Simulation summary

DFT-r2SCAN predicts that an O atom (bonded to 2 In and 2 Zn; 3.13 Å from the defect) at interstitial H (charge +1; as a hydroxyl; nearest metals Zn at 2.4 Å, Zn at 2.6 Å, In at 2.7 Å, Ga at 3.0 Å and In at 3.0 Å) in amorphous InGaZnO₄ cooled from the melt at 270 K/ps (remark: not checked against measurements; a learned potential made the glass; includes a lasting rearrangement of the glass; without the cell's charged background, about 0.2 eV higher per unit of positive charge; with the core hole its sign may differ) has an initial-state O 1s binding-energy shift (relative to its element's mean in the defect-free film) of 0.21 eV and an initial-state O 1s binding-energy shift (relative to the same atom without the defect) of 0.30 eV.